Simulation summary

Compound	System	Functional	Triplet energy relative to the singlet (without ZPE) [eV]
gaseous VCl3(SMe)⁺	singlet, cation of: trichloro(methanethiolato)vanadium	ωB97M-V//ωB97X-D3(BJ)	0.47